Calculated properties

NbAuAl (space group P-6m2), (11-20) surface, 6.6 Å film
functional: PBEsol
E_surf: 1.89 J/m2

zinc-blende HgTe, I incorporated on the Te sublattice, 25% I
functional: r2SCAN
unit-cell parameter a: 6.753 Å
avg. dopant–NN distance (4 neighbors): 3.166 Å
change in average atomic volume: 8.419 %

beta-cristobalite SiO2 (space group #122), Ir incorporated on the Si sublattice, 25% Ir
functional: Hartree-Fock
calculated widest DOS gap near the Fermi level EF: 11.72 eV
calculated energy of the lowest unoccupied state relative to the highest occupied state: 11.72 eV
measured: undoped SiO2 (phase not stated): band gap = 9.0 eV (indirect)

W2Mo4C5Si (space group #156), Sb incorporated on the Si sublattice, 1 in 4
functional: PET-OMat-S (machine-learned potential)
energy of substitution: 2.34 eV

ZrRh5In4 (space group #123)
functional: PET-OMAD-S (machine-learned potential)
lowest ω_opt(Γ) (< 0 if imaginary): 52.57 cm⁻¹

Fe2Rh5AuAl4 (space group #139)
functional: PBEsol+DMFT
highest long-lived on-site d-electron moment in the paramagnetic (PM) phase: 2.843 Bohr magnetons
largest instantaneous d-electron local moment: 2.996 Bohr magnetons

CsAlTe3 (space group P21/c), neutral Te-on-Al antisite, 40-atom cell, from the pure elements
functional: PBEsol
E_form: 2.36 eV

LaAg3Al(100) slab (space group #107), 4.3 Å film
functional: PBEsol
E_surf: 1.07 J/m2

Fe2Co (space group P-3m1), Ga substituting for Co, 1 in 9
functional: PBEsol
density of states within about 0.4 eV of the Fermi energy: 0.799 states/eV per atom
spin polarisation in the vicinity of the Fermi level: -24.83 %
net spin magnetic moment per cell: 58.1 Bohr magnetons
largest local magnetic moment (spin contribution): 2.564 Bohr magnetons

CsKNa2Te2 (space group P-3m1), (11-20) surface, 10.7 Å film
functional: sX-LDA
CBM depth below vacuum: 2.33 eV

Cd2HgSSe2 (space group Cmc21)
functional: Stillinger-Weber (force field)
V/N: 26.8 Å3/atom

BaNbRhAs2 (space group #119)
functional: MACE-MPA-0 (machine-learned potential)
lowest ω_opt(Γ) (< 0 if imaginary): 49.29 cm⁻¹